First-principles data

Within HSE06-D3//r2SCAN+rVV10, RuCpEt(CO)2 adsorbed on α-cristobalite SiO2(101) with 2.4 OSiMe3 and 2.4 OH per nm² (coverage 0.61 per nm², intact) (remark: not checked against measurements; one of several forms of this termination) is found to have an adsorption energy (negative if bound) of -0.57 eV.
Ru(PF3)5(ads) on Ru(0001) was studied in optB88-vdW//rev-vdW-DF2 (remark: the same calculation in rev-vdW-DF2 missed its lab check), where its adsorption energy (negative if bound) equals -0.74 eV and its formation energy (against Ru(s), HF(g), PH3(g) and H2(g)) equals -10.76 eV.
C2H6 adsorbed on bare monoclinic HfO2(-111) (coverage 0.76 per nm², intact) was studied in HSE06-D3//r2SCAN+rVV10, where its adsorption energy (negative if bound) equals -0.45 eV.
SiH2 on hydroxylated monoclinic ZrO2(-111) with 4.5 bridging OH per nm² (molecularly adsorbed at 0.75 per nm²) was studied in RPBE-D3//r2SCAN+rVV10 (remark: not checked against measurements; a bond of the surface opens), where its adsorption energy (negative if bound) equals -2.39 eV.
Within HSE06-D3//r2SCAN+rVV10, Pt(MeCp)Me3 adsorbed on Si(100)-(2×1), with one Cl on each dimer atom (molecularly adsorbed at 0.85 per nm²) (remark: not checked against measurements) is found to have an adsorption energy (negative if bound) of -0.57 eV.
Within optB88-vdW//rev-vdW-DF2, CO2(ads) on Mo(111) (remark: the same calculation in rev-vdW-DF2 missed its lab check) is found to have an adsorption energy (negative if bound) of -2.03 eV and a formation energy (against H2O(g), CH4(g) and H2(g)) of -0.16 eV.
Pt(MeCp)Me3 adsorbed on bare TiN(111), ending in Ti (coverage 1.08 per nm², intact) was studied in vdW-DF2 (remark: the same calculation in r2SCAN+rVV10 missed its lab check; the program warned about an electronic state; partly dissociated, with a bond stretched by over 18%; at best metastable, as a reacted form is lower in r2SCAN+rVV10), where its adsorption energy (negative if bound) equals -1.63 eV.
PH3 over Ir(111) partly covered by a (2×2) O adlayer of one-quarter monolayer in fcc threefold hollows (molecularly adsorbed at 0.98 per nm²) was studied in RPBE (remark: not checked against measurements; at best metastable, as a reacted form is lower in r2SCAN+rVV10), where its adsorption energy (negative if bound) equals -1.37 eV.
CoCp(CO)2 adsorbed on amorphous Al2O3 with 7.2 F per nm² (molecularly adsorbed at 0.90 per nm²) was studied in HSE06-D3//r2SCAN+rVV10 (remark: not checked against measurements; one small patch, and a learned potential made the glass; the surface is metastable, as it has a lower form; a bond of the surface opens), where its adsorption energy (negative if bound) equals -1.27 eV.
Within r2SCAN+rVV10//rev-vdW-DF2, a single Cl atom bound to the Al termination of γ-TiAl(110) (remark: the same calculation in rev-vdW-DF2 missed its lab check; the slab's lower magnetic state isn't used) is found to have an adsorption energy (negative if bound) of -3.62 eV and a formation energy (against HCl(g) and H2(g)) of -1.35 eV.
CH3CCH(ads) on Co(0001) was studied in r2SCAN+rVV10//rev-vdW-DF2 (remark: the same calculation in rev-vdW-DF2 missed its lab check), where its adsorption energy (negative if bound) equals -2.99 eV and its formation energy (against CH4(g) and H2(g)) equals 2.32 eV.